LDA predicts that VSnHfSe6 (P3m1) has a DOS within ~0.2 eV of E_F of 0.355 states/eV per atom, a DOS spin polarization near E_F of 63.84 % and a maximum site-projected spin moment of 1.213 Bohr magnetons.
rev-vdW-DF2 gives AgCuIn2 (P4mm) a DOS within ~0.2 eV of E_F of 0.368 states/eV per atom.
WC gives Cs2PdAgF6 (Fm-3m) a DOS within ~0.2 eV of E_F of 0.406 states/eV per atom.
WC predicts that LiInSnSb2 (P-4m2) has a DOS within ~0.2 eV of E_F of 0.526 states/eV per atom.
LDA gives VSn2S2Se4 (Cm) (+2.25% biaxial strain in the (001) plane, other dimensions held) a DOS within ~0.2 eV of E_F of 0.547 states/eV per atom, a DOS spin polarization near E_F of 47.50 % and a maximum site-projected spin moment of 0.815 Bohr magnetons.
PBE gives ZnAl2CGe (P3m1) (under 16 GPa pressure) a DOS within ~0.2 eV of E_F of 0.319 states/eV per atom.
optB88-vdW predicts that La3Zn (Pm-3m) has a DOS within ~0.2 eV of E_F of 1.195 states/eV per atom.
LDA gives CuSnSb2 (R3m) a DOS within ~0.2 eV of E_F of 0.359 states/eV per atom and a Fermi velocity averaged over the Fermi surface of 6.577 10⁵ m/s.
PBEsol predicts that ordered Si0.5Ge0.5 (P63/mmc) has a DOS within ~0.2 eV of E_F of 0.366 states/eV per atom, a G_Hill of 28.65 GPa, a Young's modulus (Voigt–Reuss–Hill average) of 77.04 GPa and a ΔE (vs. Cm phase) of 257.1 meV atom⁻¹.
PBEsol gives Mg3CuO4 (Pm-3m) (ε_biax = +1% in the (001) plane, all other strains zero) a DOS within ~0.2 eV of E_F of 0.175 states/eV per atom, a strain energy E_s of 1.865 meV atom⁻¹ and an avg. in-plane stress (+ = tension) of 3.768 GPa.
r2SCAN+rVV10 gives TiNiAl4 (Amm2) (applied [100]–[001] shear of +3%) a DOS within ~0.2 eV of E_F of 0.493 states/eV per atom, a strain energy E_s of 4.033 meV atom⁻¹ and a tangential stress of 2.999 GPa.
r2SCAN predicts that Pb2ZrNbO6 (P4/mmm) (under 5 GPa pressure) has a DOS within ~0.2 eV of E_F of 0.348 states/eV per atom.